Computed values

formula	space group	case	method	theoretical E_LUMO − E_HOMO [eV]
ZrSn₄S₇Se₃	P3m1	Se-site I (I_Se) (site 1 of 3), 1 in 9	DD-r2SCANH	0.000
ordered CdSe₀.₇₅Te₀.₂₅	Pc	Te-site Bi (Bi_Te), 1 in 4	GGA-PBEsol	0.000
Hf5Se7Te3	Cm	-	vdW-DF-cx	0.000
SnGe₅Si₈	Cm	neutral vacant Ge site (Va_Ge) (next to 4 Si), 42-atom cell	HSE06 hybrid DFT	0.000
In₄Ga₃P₃Sb₄	P1	-	r2SCAN+rVV10+SOC	0.166
CoGeTe	Pbca	neutral vacant Te site (Va_Te), 24-atom cell	r2SCAN+rVV10	0.019
chalcopyrite cadmium tin arsenide	-	Cd-site Ag (Ag_Cd), 1 in 8	HSE06 hybrid DFT	0.000
Ge₅Si	R32	neutral Si self-interstitial (Siᵢ), 48-atom cell	r2SCAN meta-GGA	0.000